one H2O molecule on free-standing graphene with a trivacancy
functional: RPBE-D3(0) on r2SCAN+rVV10 geometries
remark: r2SCAN+rVV10 missed its lab check on the few such cases measured; bonds of the sheet break open; one such state, which may not be the lowest
energy relative to the free gas (dissociated and chemisorbed): -3.24 eV

one Ar atom on free-standing graphene with a divacancy whose 4 rim atoms each carry one H
functional: rev-vdW-DF2 on r2SCAN+rVV10 geometries
remark: r2SCAN+rVV10 missed its lab check on the few such cases measured; partly strain, at r2SCAN+rVV10's lattice constant
energy relative to the free gas (at the transition state for passing through): 5.83 eV
barrier to pass through the sheet from its physisorption well: 5.95 eV